DFT results

formula & symmetry & theory & formation energy [eV per atom] \\
\hline
Mg$_{3}$ZnS$_{4}$ & Cmmm & r2SCAN+rVV10 & -1.44 \\
Y2NbReN6 & Pc & r²SCAN & -1.13 \\
TaMoO$_{4}$ & P$\bar{1}$ & r2SCANh & -2.60 \\
CuS$_{8}$ & P2$_{1}$2$_{1}$2 & GGA-PBE & 0.00 \\